GGA-PBEsol predicts that MoTi4 (space group C2/m) (remark: without LO-TO splitting) has a top zone-centre optical mode of 236 1/cm.
GGA-PBEsol predicts that Cr3V2 (space group I4/mmm) (ε_biax = -0.5% in the (110) plane) has a lowest optical phonon frequency at Γ (imaginary shown as negative) of 136.4 1/cm.